| formula | space group | case | functional | remark | WF [eV] | experimental value |
|---|---|---|---|---|---|---|
| SrNiCu2 | R-3m | (11-20) surface, 4.1 Å film | HSE06 | - | 3.6 | - |
| InAg2Y | - | slab model of the (110) surface, about 10 Å thick, with Au for the outermost Ag | r²SCAN | - | 3.8 | - |
| BiSn3In(001) surface | P2_1/m, #11 | 8.7 Å film | mBEEF | - | 4.3 | - |
| Al2GaCo3(110) surface | P4/mmm, #123 | 6.0 Å film | PBEsol | - | 4.9 | - |
| Ti3HfC2As2(11-20) surface | P3m1, #156 | 8.0 Å film | TM | - | 4.2 | - |
| Y2OBr2 | - | neutral bromine-site vacancy (4-fold site) in a sheet, 20-atom cell | r²SCAN+D3(BJ)-ATM | doubtful | 3.8 | - |
| NiAgCu2Al6 | P3m1 | (11-20) surface, 6.2 Å film | r²SCAN | - | 4.6 | - |
| BiAu2Pd2 | - | slab model of the (100) surface, about 14 Å thick (on the ordered crystal's own axes) | WC | - | 4.8 | - |
| PtCa2P | - | slab model of the (010) surface, about 9 Å thick (on the ordered crystal's own axes) | optB88-vdW | - | 3.1 | - |
| Pt3PdNi4 | P4mm | (110) surface, 9.5 Å film | HSE06 | doubtful | 4.8 | - |
| CoAgAl2 | Fm-3m | (110) surface, 6.4 Å film | PBEsol | - | 4.7 | - |
| AlGaSe2 | - | substitutional bismuth impurity at the selenium site (next to 3 Ga) in a sheet, 25% Bi | r²SCAN | doubtful | 5.1 | - |
| NbTa2Hf2C5(110) surface | I4/mmm, #139 | 9.0 Å film | HISS | - | 3.4 | - |
| AlAg4La5(110) surface | P4/mmm, #123 | 10.6 Å film | HISS | - | 2.9 | - |
| Ni4ScAs2(001) surface | P4_2/mnm, #136 | 3.7 Å film | PBEsol | - | 4.7 | - |
| TaSSe | - | neutral selenium-site vacancy in a sheet, 36-atom cell | optB88-vdW | doubtful | 5.7 | - |
| CuPdSr3 | - | slab model of the (010) surface, about 8 Å thick (on the ordered crystal's own axes) | PBEsol | - | 2.7 | - |
| ScNi2Ge3 | I4/mmm | (101) surface, 7.7 Å film | LDA | - | 4.7 | - |
| ZnNiTi4(101) surface | P4/mmm, #123 | 11.4 Å film | PBEsol | - | 3.3 | - |
| La4HfAs5 | I4 | (100) surface, 18.8 Å film | PBEsol | - | 3.3 | - |
| Pt2TaMg | - | slab model of the (110) surface, about 12 Å thick, with Cd for the outermost Mg | HISS | - | 4.7 | - |
| YLaBC2(100) surface | I4mm, #107 | 5.6 Å film | PBEsol | doubtful: the cell's symmetry or starting geometry may have kept it from a lower structure | 3.6 | - |
| ZnRhIrSi(110) surface | F-43m, #216 | 10.4 Å film | LDA | - | 5.0 | - |
| Se (elemental selenium) | Pm-3m, #221 | (111) facet, 6.4 Å film | WC | - | 5.0 | Se (phase not stated): work function 5.9 eV (clean surface in vacuum) |